Computed values

With hybrid DFT (HSE06), we obtain for AlSbO4 in Cmmm a calculated direct gap Eg^dir of 3.82 eV. Calculations on InTiSBr5 in P-1 with hybrid DFT (HSE06) yield a calculated direct gap Eg^dir of 2.68 eV. Calculations on WOSe2 in Cmme with hybrid DFT (HSE06) yield a calculated direct gap Eg^dir of 1.53 eV. Calculations on CuAlSeS in Pmc21 with hybrid DFT (HSE06) yield a calculated direct gap Eg^dir of 2.67 eV.